Calculated properties

InGa2As3 (11-20) surface (space group P3m1), 8.3 Å thin film by PBE → surface formation energy 0.47 J/m²
fcc Cu (111) surface, 4.1 Å thin film by PBE → electron work function 4.73 eV [measured: work function 4.94 eV (fcc, single crystal, (111) face, photoemission)]
Ag2CuIn (space group I-4m2), (100) surface, 4.0 Å film by PBE+D3(BJ) (remark: doubtful: it includes the strain energy of another functional's geometry) → surface formation energy 1.22 J/m²
WMoCSi (space group P3m1), neutral vacancy on the tungsten sublattice (V(W)), 36-atom cell, chemical potentials of the pure elements by PBEsol → defect formation enthalpy ΔHf 3.22 eV
NbMoS2Se2 (space group Pm), sheet, 1 layer by LDA → average DOS within approximately ±0.2 eV of the Fermi level 0.464 states/eV per atom
MnZn3 (space group P4/mmm), neutral vacancy on the zinc sublattice (V(Zn)) (site 2 of 2), 32-atom simulation cell by PBE → mean radial displacement of the defect's first coordination shell (positive outward) -0.039 Å, maximum displacement of a host atom from its unrelaxed position 0.102 Å
K4Na2Al2AsP3 (space group Cm) by PET-OMat-S (machine-learned potential) → modulus of rigidity (Hill average) 15.72 GPa, E_Hill 38.30 GPa, highest Γ-point phonon frequency of the simulation cell 364.3 cm⁻¹, formation energy referenced to the Ibam phases of K2NaAlAs2 and K2NaAlP2 0.956 meV atom⁻¹, Poisson's ratio (Hill) 0.218, polycrystalline P-wave velocity 4.423 km s⁻¹
ordered Hf0.75Ti0.25S2 (space group P-3m1) by PBE (remark: doubtful: it includes the strain energy of another functional's geometry) → E_f -1.48 eV per atom
CdZnS2 (space group Pm), neutral Cd vacancy (site 3 of 3), 24-atom cell by PBE+D3(BJ)+U (remark: doubtful: the moment doesn't fit the electron count, so bands are partly filled on this k-mesh) → M_tot per cell 1.156 Bohr magnetons, maximum atom-resolved spin moment 0.192 Bohr magnetons
ordered In0.75Al0.25N (11-20) surface (space group P3m1), 3.4 Å thin film by PBEsol → conduction band minimum below the vacuum level 4.27 eV
elpasolite Cs2KScCl6 (space group Fm-3m) by AM05 → calculated maximum gap around the Fermi energy 4.065 eV, calculated ε(lowest unoccupied) − ε(highest occupied) 4.065 eV
IrNiSi2 (space group Pmc21) by PBE → E_f -0.59 eV per atom